First-principles data

beta-Si3N4, La on the Si site (La_Si), q = -1, La displaced from the lattice site on relaxation, similar to a vacancy–interstitial complex
functional: r²SCAN
interatomic distance between La and the closest of the nitrogen atoms neighboring it or its unrelaxed position: 2.28 Å
longitudinal spring constant between lanthanum and its nearest nitrogen atom among the neighbors of its relaxed and initial positions: 7.9 eV/Å²
interatomic distance from La to each of its 2nd to 3rd nearest N among the neighbours of La and of its original site: 2.39 Å
La–N stretching force constant for the 2nd to 3rd nearest N atoms among the neighbors of La and of its initial site: 4.7 eV/Å²
La–N distance (4th nearest N among the neighbors of La and of its original site): 2.51 Å
La–N bond-stretching force constant (4th closest N atom among the neighbours of La and of its original site): 3.3 eV/Å²